Calculated properties

[rSCAN] BaNbAuAs2 in I-4m2, same cell size and shape as BaNbNiAs2: density of states within about 0.2 eV of the Fermi level = 0.832 states/eV per atom